Computed values

an InCo2Ho(101) slab in Pmma (outermost layer Ho, subsurface Co and, on the other side, outermost layer Co, subsurface In) was studied in r²SCAN, where its surface energy averaged over both terminations equals 1.54 J/m² and its azimuthally averaged mean surface stress (tensile > 0) equals 1.8 N/m.